Simulation summary

## RhBe8Ga (space group R-3m)
DFT (r2SCAN) results
magnetization M: 0.00 μB/atom

## Y9Bi2Te8 (space group R-3m)
r²SCAN+rVV10 results
magnetization M: 0.00 μB/atom

## ScGeSe3 (space group R-3)
r²SCAN+rVV10 results
magnetization M: 0.00 μB/atom

## MgSe2 (space group Pnnm)
DFT (r2SCAN) results
magnetization M: 0.00 μB/atom

## beryllium iodide (BeI2) (space group Pna21)
DFT (r2SCAN) results
magnetization M: 0.00 μB/atom

## Sc2O2Te (space group P-3m1)
DFT (r2SCAN) results
magnetization M: 0.00 μB/atom

## Y4Be4Al3Si (space group P-6m2)
DFT (r2SCAN) results
magnetization M: 0.00 μB/atom

## zinc hexafluorosilicate (ZnSiF6) (space group R-3)
DFT (r2SCAN) results
magnetization M: 0.00 μB/atom

## Ra2Ge (space group Pnma)
DFT (r2SCAN) results
magnetization M: 0.00 μB/atom

## nitrosonium hexafluorophosphate ((NO)(PF6)) (space group R3)
r²SCAN+rVV10 results
magnetization M: 0.00 μB/atom

## Ba2Hg(BO3)2 (space group C2/c)
DFT (r2SCAN) results
magnetization M: 0.00 μB/atom

## In3AlO6 (space group R-3)
hybrid DFT (HSE06) results
magnetization M: 0.00 μB/atom

## K7Na2LiTe (space group P-6m2)
DFT (r2SCAN) results
magnetization M: 0.00 μB/atom

## LiThSb2 (space group I4/mmm)
optB86b-vdW results
magnetization M: 0.00 μB/atom

## gallium(III) selenide (Ga2Se3) (space group P31)
hybrid DFT (HSE06) results
magnetization M: 0.00 μB/atom

## D03 Fe3Co (space group Fm-3m)
DFT (r2SCAN) results
magnetization M: 2.43 μB/atom
measured: Fe3Co (phase not stated): saturation moment per atom 2.5 μB (approximate peak value of Fe-Co alloys near this composition)

## Ni9O13 (space group C2/m)
r²SCAN+U results
magnetization M: 0.00 μB/atom

## TaNb5Sn2 (space group P42/mcm)
DFT (r2SCAN) results
magnetization M: 0.00 μB/atom

## Sc4ZrN5 (space group I4/m)
DFT (r2SCAN) results
magnetization M: 0.00 μB/atom

## Ag3Ge5As6 (space group I-43m)
hybrid DFT (HSE06) results
magnetization M: 0.00 μB/atom

## Cs3KPdPtC4 (space group Cm)
DFT (r2SCAN) results
magnetization M: 0.00 μB/atom

## Ni4(SeO3)2ClF3 (space group Pc)
DFT (r2SCAN) results
magnetization M: 0.00 μB/atom

## LiMgMn2GeAs (space group Pmm2)
DFT (r2SCAN) results
magnetization M: 0.00 μB/atom

## BaSrBiI (space group R3m)
r²SCAN+rVV10 results
magnetization M: 0.00 μB/atom

## Ta5As4 (space group I4/m)
r²SCAN+rVV10 results
magnetization M: 0.00 μB/atom

## Cu2MoO4 (space group P4/nbm)
r²SCAN+U results
magnetization M: 0.00 μB/atom

## ordered NaGa0.5Al0.5Sn2 (space group P21)
DFT (r2SCAN) results
magnetization M: 0.00 μB/atom

## Cu4Si3O8 (space group R-3m)
r²SCAN+U results
magnetization M: 0.00 μB/atom

## ZnAlAsSe (space group Pmm2)
DFT (r2SCAN) results
magnetization M: 0.00 μB/atom

## ordered ZnGa0.5Al1.5 (space group P-3m1)
DFT (r2SCAN) results
magnetization M: 0.00 μB/atom

## NiCu3Ga4Al4 (space group R3m)
DFT (r2SCAN) results
magnetization M: 0.00 μB/atom

## ordered CsInTe0.5S1.5 (space group C2/c)
r²SCAN+rVV10 results
magnetization M: 0.00 μB/atom